Compound  Space group  Case  Functional  Remark  Result
aluminum  Fm-3m, No. 225  S_i at the pure edge dislocation, b = (1/2)⟨110⟩,, 1/2⟨110⟩(111) slip system, dislocation line along ⟨112⟩, one defect every 9.8 Å along the dislocation  PBEsol  -  shortest interatomic distance to S in the bulk crystal 2.23 angstrom; Lowdin charge of S, bulk -0.01 e
clean Ag(111)  -  Ti atom (in Cl3Ti; bonded to 3 Cl, and to 3 Ag of the surface) of the adsorbed product of the step TiCl4 → TiCl3* + Cl*, coverage 0.87 × 10¹⁴ cm⁻²  RPBE ΔSCF on r2SCAN+rVV10 geometries  its lab check passed, but had no case like this; its calibration, in a metal, may not carry over; the product may have lower forms; less sure for a transition metal in a compound  Ti 2p3/2 core-level binding energy (CLBE, Fermi-level reference, aligned to one measured peak) 455.21 eV
amorphous In-Ga-Zn oxide (In:Ga:Zn = 1:3:2)  -  Zn atom (neighbours O at 1.90, 1.95 and 2.09 Å; nearest metal Zn at 2.82 Å; 1.38 Å from the defect) at an O vacancy with one H 3.6 Å away (charge 0; as H on metal; the missing O was bonded to 1 Ga and 3 Zn; the metals nearest to the vacant site are Zn at 1.4 Å, Ga at 1.8 Å, Ga at 3.2 Å, Zn at 3.4 Å and Ga at 3.6 Å)  HSE06 on r2SCAN geometries  not checked against measurements; a learned potential made the glass; the isotropic part lacks core polarization; this form is never the stable one in HSE06  ⁶⁷Zn isotropic hf coupling 149 MHz; smallest-magnitude principal value of the ⁶⁷Zn hyperfine tensor 141 MHz; intermediate-magnitude principal value of the ⁶⁷Zn hyperfine tensor 143 MHz; principal value of A(⁶⁷Zn) with the largest magnitude 163 MHz
corundum (alumina)  -  Cl dopant on an O site next to a Si dopant on an Al site, charge state 0, C1 symmetry  PBEsol at r2SCAN's lattice  -  mean separation of the defect's silicon atom from 3 neighbouring oxygen atoms 1.745 angstrom
thermal ALD of NiAl on Al-terminated NiAl(100) from Ni(dmap)2, then AlI3, then H2  -  doses: 10 Pa for 2 s then 100 Pa for 10 s then 100 Pa for 10 s, with 5 s purges, dmap: 1-dimethylamino-2-propoxide  a mean-field microkinetic model on RPBE//rev-vdW-DF2 (worse than guessing on published processes)  this model missed its lab check; growth from the precursor alone may be false; the precursor already loosens a ligand as it lands; the model has no sink for the precursor's carbon, so any that stays limits growth; saturation is unsure, as dense layers rebuild the surface; unlimited, CVD-like growth from an endless supply of gas, off the film's composition, with solid C favoured  net GPC (Al, 200 °C) 0.00 atoms/nm²; net GPC (Ni, 200 °C) 12 atoms/nm²
acid dissociation [TiO(C3H4O4)(H2O)4]²⁺ ⇌ [TiO(C3H3O4)(H2O)3]⁺ + H2O + H⁺ in water  -  ligand, in any protonation state: malonate  r2SCAN-D4/SMD//B3LYP-D4 with 12 explicit outer waters  the same calculation in ωB97M-V/SMD missed its lab check; the method's mean absolute error on like measurements is 2.6 log units  acid dissociation constant (pKa) at 25 °C -6.2
wurtzite CdSe (P6₃mc) with an Br-for-Se substitution of 6.25%, 1.1×10²¹ per cm³  -  ordered neutral dopants, lattice constants fixed at pristine r2SCAN+rVV10 values  r²SCAN  not checked against measurements  Δ(E_F − E_CBM) on switching on spin-orbit coupling for the pristine host in the rigid-band approximation (RBA) at the same n-type carrier density 0.001 eV
4-layer stack of WSi2N4 in AbBcBbA CaAbAaC AbBcBbA BcCaCcB stacking  -  stacking sequence read from the bottom up, capital letters denote anions  HSE06 on r2SCAN+rVV10 geometries  not checked against measurements  ⟨φ⟩_2 − ⟨φ⟩_1 (layer averages of the electrostatic potential at the atoms, numbered from the lowest layer) -119.9 mV; ⟨φ⟩_3 − ⟨φ⟩_2 (layer averages of the electrostatic potential at the atoms, numbered from the lowest layer) 126.5 mV; ⟨φ⟩_4 − ⟨φ⟩_3 (layer averages of the electrostatic potential at the atoms, numbered from the lowest layer) 123.1 mV
bare W(110)  -  C atom (bonded to 3 H and C) of intact adsorbed butanal, coverage 0.88 per nm²  r2SCAN ΔSCF on r2SCAN+rVV10 geometries  its lab check passed, but had no case like this; the hole is probably overscreened in this small cell  C 1s core-level binding energy (CLBE, Fermi-level reference, aligned to one measured peak) 285.05 eV
ferroelectric orthorhombic ZrO2 (space group Pca21) with 3.12% of the anion sites occupied by Se  -  fully relaxed Zr32O62Se2 supercell, single-domain, x_1 along the long axis and x_3 along P, with P referenced to fluorite  r2SCAN+rVV10  not checked against measurements  33 component of the piezoelectric strain tensor d -3.7 pm/V; 31 component of the piezoelectric strain tensor d -0.1 pm/V; 32 component of the piezoelectric strain tensor d -6.3 pm/V; 15 component of the piezoelectric strain tensor d -2.9 pm/V; 24 component of the piezoelectric strain tensor d 11.0 pm/V; substrate-clamped piezoelectric response d33,f along c -6.00 pm/V
gas-phase dissociation Zr(NHMe)(NMe2)3⁺ → Zr(NHMe)(NMe2)2⁺ + NMe2  -  -  ωB97M-V//ωB97X-D3(BJ)  not checked against measurements  E_diss at 0 K 2.18 eV
first-order saddle point for Cl diffusion into the Si-terminated tetragonal MoSi2(112) surface  -  Cl areal density 1.2 nm⁻², path endpoints: lowest-energy subsurface sites ≤ 2.15 Å and 2.15–4.3 Å deep  rev-vdW-DF2  the saddle leads to a state with a displaced host atom  vertical offset of Cl above the highest atoms of the clean substrate -4.05 angstrom; minimum Cl–Si interatomic distance 2.27 angstrom; net charge on chlorine (Bader partitioning) -0.94 e
O vacancy holding one H in amorphous In-Zn oxide (In:Zn = 1:5)  -  per-site values, averaged  HISS + transition-state theory with r2SCAN prefactors  a learned potential made the glass; not checked against measurements  log10 hopping rate [s⁻¹], easiest (lowest-E_a) H hop among metals, charge +1, 250 °C 0.8
threefold-coordinated N with a dangling bond (bonded to three Ga) near the HfO2/GaN(0001) interface  -  1.2 Å into the GaN from interface 2, the N face, (000-1), of GaN against HfO2, total charge 0, reaction: N-H → bare N + H on a nearby anion  HSE06 + transition-state theory with a kT/h prefactor  one path at one site in one model; not checked against measurements  log10 of the ZPE-corrected forward rate constant in s⁻¹ at 125 °C -10.9; log10 of the ZPE-corrected forward rate constant in s⁻¹ at 400 °C -0.9; log10 of the backward rate constant in s⁻¹, including ZPE correction, at 125 °C 8.7; log10 of the backward rate constant in s⁻¹, including ZPE correction, at 400 °C 10.6
hydroxylated monoclinic HfO2(-111) slab carrying 2.3 terminal OH groups, 2.3 bridging OH groups and 2.3 H2O molecules per square nanometer of surface  -  C atom (in C4H10AlO; bonded to 3 H and Al) of the adsorbed product of the step O-H* + AlMe2(OiPr) → O-AlMe(OiPr)* + CH4, coverage 0.76 × 10¹⁴ cm⁻²  HSE06 ΔSCF on r2SCAN+rVV10 geometries  its lab check passed, but had no case like this; the product may have lower forms  C 1s binding energy (referenced to the vacuum level of the adsorbate-free surface, calibrated to one measured line) 288.69 eV
formation of CH3* and H* from CH4* on the Al/Co-terminated CoAl(110) slab with AlCl preadsorbed at a surface density of 4.4 nm⁻²  -  cell cross-section 0.91 nm^2  harmonic transition-state theory on rev-vdW-DF2  this method missed its lab check on clean surfaces' barriers  300 °C reverse rate constant per site at unit coverages, log10(k/s⁻¹) 4.9; log₁₀ of the reaction probability per gas-surface collision at 300 °C, without blocking by the layer -4.6
amorphous In-Ga-Zn-O (In:Ga:Zn = 1:2:1)  -  O atom (bonded to 2 Ga and 1 Zn at 1.80 to 1.97 Å), sample 8, generated by quenching, no defect introduced  LAK on r2SCAN geometries  such values missed their lab check; a learned potential made the glass  electric quadrupole coupling constant C_Q of the O-17 nucleus 5.17 MHz
a-Ga2O3  -  Ga atom (neighbours O at 1.80, 1.82, 1.83 and 1.85 Å; nearest metal Ga at 3.00 Å; 4.55 Å from the defect) at an O vacancy holding one H (charge 0; as H on metal; the missing O was bonded to 3 Ga; nearest metals Ga at 1.6 Å, Ga at 1.8 Å, Ga at 2.3 Å, Ga at 3.3 Å and Ga at 3.7 Å)  HSE06 on r2SCAN geometries  a learned potential made the glass; this form is never the stable one in HSE06  s-orbital spin population in the atom's PAW sphere 0.005 electrons; p-orbital spin population in the atom's PAW sphere 0.005 electrons; on-site d spin population (PAW sphere) 0.001 electrons
ordered Hf0.5Zr0.5O2  Pc, No. 7  Mg dopant on a Hf site next to an O vacancy, on the O sublattice with 2 Hf and 1 Zr neighbours, average bond length 2.11 Å, total magnetization 0 μB for q = +2 and 1 μB for q = +1  r²SCAN  one charge is never the lowest (negative U); one vibration describes it poorly; the host also self-traps holes; from an extrapolated curve; such barriers missed their lab check, and real ones can be far lower  ΔE_b for h⁺ capture (Marcus), initial charge state +1 0.66 eV
bare zinc-blende ZnS(110)  -  etch step COF2(g) → COF (on 1 S) + F (on 1 Zn) (COF2 breaking its C-F bond), 1.22 nm² cell  RPBE//r2SCAN+rVV10  not checked against measurements  binding energy of the reactant on the surface before reaction (negative if bound) 0.08 eV; energy of the product relative to the separated reactants 0.62 eV
aqueous [Sn(C10H12N2O8)(H2O)2]  -  square antiprismatic, singlet, ligand bound by 2 amine N and 4 carboxyl O; ligand, in any protonation state: ethylenediaminetetraacetate  B3LYP-D4/C-PCM with no outer waters  -  shortest Sn–O(carboxyl) bond length 2.119 angstrom; maximum Sn–O(carboxyl) bond distance 2.139 angstrom; bond length d(Sn–N) to the amine donor 2.411 angstrom; length of the shortest Sn–OH₂ bond 2.354 angstrom; longest Sn–O(H2O) bond 2.359 angstrom
Ta2O5 (amorphous, 4.7 surface OH per nm²)  -  C atom (in C6H18N3Ta; bonded to 3 H and N; one of 6 alike) of the adsorbed product of the step O-H* + O-Ta(NMe2)4* → (O)2Ta(NMe2)3* + HNMe2 (earlier: Ta(NMe2)5 binds at O-H and loses NMe2 as HNMe2), coverage 0.79 × 10¹⁴ cm⁻²  PBEsol ΔSCF on r2SCAN+rVV10 geometries  not checked against measurements; one small patch, and a learned potential made the glass; the surface is metastable, as it has a lower form; the product may have lower forms  C 1s CLS relative to the C bound to 3 H and N in gas-phase PDMAT -0.12 eV
a-In-Ga-O (cation ratio In:Ga = 1:1)  -  O atom (bonded to 1 In and 2 Ga at 1.83 to 2.24 Å) (the lower in coupling of 2 such), sample 7, generated by quenching, no defect introduced  r2SCAN with semicore states  such values missed their lab check; a learned potential made the glass  electric quadrupole coupling constant C_Q of the O-17 nucleus 3.74 MHz
ruthenium  P6_3/mmc, No. 194  Ta_Ru + O_i defect complex, supercell of 96 sites, d_pair = 1.94 Å, no host neighbors in common, CN(O–Ru) = 3  PBEsol on rescaled r2SCAN geometries  not checked against measurements  binding energy (positive for attraction) 0.572 eV
amorphous In-Ga-Zn-O (In:Ga:Zn = 4:1:1)  -  In atom (bonded to 6 O; 3.54 Å from the defect) at interstitial H (charge -1; as a hydroxyl; nearest metals Zn at 2.5 Å, In at 2.5 Å, In at 2.7 Å, In at 2.8 Å and In at 3.0 Å)  r²SCAN  not checked against measurements; a learned potential made the glass; metals trap two of the electrons, and in HSE06 such forms are almost never as stable as charge +1; includes a lasting rearrangement of the glass; without the cell's charged background, about 0.2 eV higher per unit of positive charge; with the core hole its sign may differ  In 1s binding energy shift in the initial-state approximation, relative to the In mean in the pristine film -0.25 eV; In 1s BE shift (initial state only, same atom, defective minus pristine) 0.07 eV
RhSi  Pnma  Ar trapped at a vacancy of Rh, Ar next to 3 Rh and 5 Si, host Si displaced off the lattice sites  r²SCAN  rough, from a coarse k-mesh  relaxation volume 13.9 Å³
product complex of the gas-phase abstraction Cu(Me-amd) + O → Cu(CH3NC(CH3)NCH2) + OH  -  triplet; Me-amd: N,N'-dimethylacetamidinate  ωB97X-D3(BJ)  -  d(C–H) for the bond broken by the reaction 5.13 angstrom; MBO(C–H) for the bond broken during the reaction 0.00; d(O–H) for the bond formed by the reaction 0.96 angstrom; Mayer bond order of the new O–H bond made by the reaction 0.96
O-site C complexed with added H near the boundary between amorphous Al2O3 and the (001) face of bixbyite In2O3  -  in bixbyite In2O3, 6.2 Å from interface 1  TASK  one site in one model; the passivant doesn't stay bonded at the defect; includes a wider rearrangement of the stack; an unsure charge correction; its depth differs with its charge; the same calculation in HSE06 missed its lab check  E_V-referenced ε(+7/+5) of bixbyite In2O3 1.29 eV; E_V-referenced ε(+5/+3) of bixbyite In2O3 1.42 eV
aluminum nitride  -  Ge dopant on an Al site next to a Zr dopant on an Al site, charge +1, spin 1/2, about Cs symmetry, nucleus: Zr with 5 N at 2.04 to 2.71 Å, part of the defect and with the most spin  HSE06  not checked against measurements; this charge is never the stable one  C_Q(⁹¹Zr) -27.6 MHz; quadrupolar asymmetry parameter η_Q 0.45
gaseous TiF2(OH)2  -  name: difluorodihydroxotitanium  binary-encounter-Bethe (BEB) theory on G0W0 levels//ωB97X-D3(BJ)  not checked against measurements  total cross section for ionization by electron impact at 15 eV 0.376 Å²; total cross section for ionization by electron impact at 20 eV 2.11 Å²; total cross section for ionization by electron impact at 30 eV 5.00 Å²; total cross section for ionization by electron impact at 50 eV 7.95 Å²; total cross section for ionization by electron impact at 70 eV 9.16 Å²; total cross section for ionization by electron impact at 100 eV 9.64 Å²
Ge(001)-(2×1), bare except at the reaction site  -  reaction SnH2* → Sn* + H2(g) (elimination from an adsorbed fragment; the group's H leaves with one of its own H atoms) bridging the two atoms of one dimer (Ge and Ge), periodic surface cell, 2.56 nm²  r2SCAN+rVV10  the surface rearranged as it relaxed  TS distance between the two H atoms that become bonded 1.12 angstrom; TS bond length of the shorter of the two Sn–H bonds that are cleaved 1.90 angstrom; R(Sn-H) in the transition-state geometry, longer of the two bonds broken 2.04 angstrom; lower-bound estimate of the transition structure's imaginary frequency 1106 cm⁻¹
β-Si3N4(0001) with NH2 and NH coverages of 6.0 and 6.0 nm⁻²  -  etch step (*N)2(*NH)Si(SH) + HF(g) + H2O(g) → (*N)2SiF(SH) + *NH2 + H2O(g) (HF breaking the Si-N back bond (to *NH), with H2O as the proton's relay), supercell cross-section 1.50 nm²  r2SCAN+rVV10  not checked against measurements; a proton is already shared or passed in the adsorbed state  ΔE_ads of the co-adsorbed reactant pair (negative if favorable) -1.40 eV